## amorphous InGaZnO4 (cooled at 270 K/ps), In atom (bonded to 5 O; 3.92 Å from the defect) at an O vacancy (charge 0; the missing O was bonded to 1 In and 2 Ga; nearest metals Ga at 1.7 Å, In at 2.0 Å, Ga at 2.1 Å, Ga at 3.0 Å and Zn at 3.3 Å)
r2SCAN results
remark: such values missed their lab check, which had only other elements; a learned potential made the glass; the sign means little, as η is near 1
nuclear quadrupole interaction constant C_Q(¹¹⁵In): -101 MHz
electric-field-gradient (EFG) asymmetry η: 0.94

## In2O3 (amorphous), In atom (with a share of the trapped electrons; neighbours O at 2.07, 2.08 and 2.16 Å; nearest metal In at 3.05 Å; 1.76 Å from the defect) at an O vacancy (charge 0; the missing O was bonded to 4 In; nearest metals In at 1.8 Å, In at 2.2 Å, In at 2.9 Å, In at 3.0 Å and In at 3.1 Å)
LAK on r2SCAN geometries results
remark: such values missed their lab check, which had only other elements; a learned potential made the glass; it may ionize in a larger cell; includes a lasting rearrangement of the glass
nuclear quadrupole interaction constant C_Q(¹¹⁵In): 220 MHz
electric-field-gradient (EFG) asymmetry η: 0.12

## amorphous In-Ga-Zn oxide (In:Ga:Zn = 5:1:6), In atom (bonded to 6 O; 2.56 Å from the defect) at interstitial H (charge -1; as a hydroxyl; nearest metals In at 2.5 Å, In at 2.6 Å, Zn at 2.6 Å, Zn at 2.7 Å and In at 2.9 Å)
r2SCAN results
remark: such values missed their lab check, which had only other elements; a learned potential made the glass; it may ionize in a larger cell; metals trap two of the electrons, and in HSE06 such forms are almost never as stable as charge +1; includes a lasting rearrangement of the glass
nuclear quadrupole interaction constant C_Q(¹¹⁵In): 272 MHz
electric-field-gradient (EFG) asymmetry η: 0.84

## amorphous In-Ga-Zn oxide (In:Ga:Zn = 2:1:1), In atom (bonded to 5 O; to 6 O without the defect; 2.59 Å from the defect) at interstitial H (charge -1; as a hydroxyl; nearest metals In at 2.5 Å, Zn at 2.6 Å, Ga at 2.6 Å, In at 2.6 Å and In at 3.0 Å)
LAK on r2SCAN geometries results
remark: such values missed their lab check, which had only other elements; a learned potential made the glass; it may ionize in a larger cell; metals trap two of the electrons, and in HSE06 such forms are almost never as stable as charge +1; includes a lasting rearrangement of the glass
nuclear quadrupole interaction constant C_Q(¹¹⁵In): -160 MHz

## a-InGaZnO (In:Ga:Zn = 10:1:1), In atom (bonded to 6 O; to 5 O without the defect; 3.35 Å from the defect) at an O vacancy holding one H (charge +1; as H on metal; the missing O was bonded to 3 In; nearest metals In at 1.9 Å, In at 2.2 Å, In at 2.8 Å, In at 3.3 Å and In at 3.6 Å)
LAK on r2SCAN geometries results
remark: such values missed their lab check, which had only other elements; a learned potential made the glass
nuclear quadrupole interaction constant C_Q(¹¹⁵In): 137 MHz

## a-InGaZnO (In:Ga:Zn = 4:1:1), In atom (bonded to 5 O; 2.47 Å from the defect) at interstitial H (charge +1; as a hydroxyl; nearest metals Zn at 2.4 Å, In at 2.5 Å, In at 2.6 Å, In at 2.7 Å and In at 2.7 Å)
LAK on r2SCAN geometries results
remark: such values missed their lab check, which had only other elements; a learned potential made the glass
nuclear quadrupole interaction constant C_Q(¹¹⁵In): 231 MHz

## amorphous In-Ga oxide (In:Ga = 3:1), In atom (bonded to 5 O; 2.80 Å from the defect) at interstitial H (charge -1; as a hydroxyl; nearest metals In at 2.6 Å, Ga at 2.6 Å, In at 2.8 Å, In at 2.8 Å and In at 3.1 Å)
LAK on r2SCAN geometries results
remark: such values missed their lab check, which had only other elements; a learned potential made the glass; it may ionize in a larger cell; metals trap two of the electrons, and in HSE06 such forms are almost never as stable as charge +1; includes a lasting rearrangement of the glass
nuclear quadrupole interaction constant C_Q(¹¹⁵In): -59 MHz

## amorphous In-Ga-Zn oxide (In:Ga:Zn = 1:3:2), In atom (bonded to 5 O at 2.04 to 2.27 Å), defect-free, quenched sample 4
HSE06 on r2SCAN geometries results
remark: such values missed their lab check, which had only other elements; a learned potential made the glass
nuclear quadrupole interaction constant C_Q(¹¹⁵In): -161 MHz

## amorphous In-Ga-Zn oxide (In:Ga:Zn = 1:3:6), In atom (bonded to 6 O at 2.03 to 2.49 Å), defect-free, quenched sample 4
r2SCAN with semicore states results
remark: such values missed their lab check, which had only other elements; a learned potential made the glass; the sign means little, as η is near 1
nuclear quadrupole interaction constant C_Q(¹¹⁵In): -389 MHz

## a-InGaZnO (In:Ga:Zn = 3:2:1), In atom (bonded to 6 O; 3.82 Å from the defect) at interstitial H (charge -1; as H on metal; nearest metals In at 1.9 Å, In at 2.0 Å, Ga at 2.8 Å, Ga at 3.0 Å and In at 3.5 Å)
r2SCAN results
remark: such values missed their lab check, which had only other elements; a learned potential made the glass; the structure isn't a minimum in HSE06; usually not the lowest form at this charge
nuclear quadrupole interaction constant C_Q(¹¹⁵In): -168 MHz
electric-field-gradient (EFG) asymmetry η: 0.61

## amorphous In-Ga-Zn oxide (In:Ga:Zn = 3:1:2), In atom (neighbours O at 2.03, 2.24, 2.25 and 2.28 Å; H at 1.74 Å; nearest metal Zn at 2.99 Å; 1.74 Å from the defect) at interstitial H (charge -1; as H on metal; nearest metals In at 1.7 Å, Zn at 2.4 Å, Zn at 2.4 Å, Zn at 2.5 Å and In at 2.8 Å)
LAK on r2SCAN geometries results
remark: such values missed their lab check, which had only other elements; a learned potential made the glass; usually not the lowest form at this charge
nuclear quadrupole interaction constant C_Q(¹¹⁵In): -417 MHz
electric-field-gradient (EFG) asymmetry η: 0.35

## a-In-Ga-O (cation ratio In:Ga = 1:1), In atom (with a share of the trapped electrons; neighbours O at 2.14, 2.20, 2.31, 2.52 and 2.54 Å; nearest metal In at 3.04 Å; 2.67 Å from the defect) at interstitial H (charge -1; as a hydroxyl; nearest metals In at 2.4 Å, Ga at 2.5 Å, In at 2.5 Å, In at 2.7 Å and Ga at 3.0 Å)
HSE06 on r2SCAN geometries results
remark: such values missed their lab check, which had only other elements; a learned potential made the glass; metals trap two of the electrons, and in HSE06 such forms are almost never as stable as charge +1; includes a lasting rearrangement of the glass; the sign means little, as η is near 1
nuclear quadrupole interaction constant C_Q(¹¹⁵In): -307 MHz
electric-field-gradient (EFG) asymmetry η: 1

## a-In-Zn-O (cation ratio In:Zn = 5:1), In atom (bonded to 6 O at 2.07 to 2.33 Å), quenched sample no. 1, free of defects
LAK on r2SCAN geometries results
remark: such values missed their lab check, which had only other elements; a learned potential made the glass
nuclear quadrupole interaction constant C_Q(¹¹⁵In): 334 MHz

## a-InGaZnO (In:Ga:Zn = 4:2:3), In atom (bonded to 6 O; 2.34 Å from the defect) at interstitial H (charge -1; as a hydroxyl; nearest metals In at 2.3 Å, Zn at 2.5 Å, In at 2.6 Å, Zn at 2.8 Å and In at 2.9 Å)
r2SCAN results
remark: such values missed their lab check, which had only other elements; a learned potential made the glass; metals trap two of the electrons, and in HSE06 such forms are almost never as stable as charge +1; includes a lasting rearrangement of the glass
nuclear quadrupole interaction constant C_Q(¹¹⁵In): 189 MHz
electric-field-gradient (EFG) asymmetry η: 0.63

## a-In-Zn-O (cation ratio In:Zn = 1:3), In atom (bonded to 6 O; 2.58 Å from the defect) at interstitial H (charge -1; as a hydroxyl; nearest metals Zn at 2.4 Å, In at 2.5 Å, Zn at 2.6 Å, In at 2.6 Å and Zn at 2.8 Å)
LAK on r2SCAN geometries results
remark: such values missed their lab check, which had only other elements; a learned potential made the glass; metals trap two of the electrons, and in HSE06 such forms are almost never as stable as charge +1; includes a lasting rearrangement of the glass
nuclear quadrupole interaction constant C_Q(¹¹⁵In): 201 MHz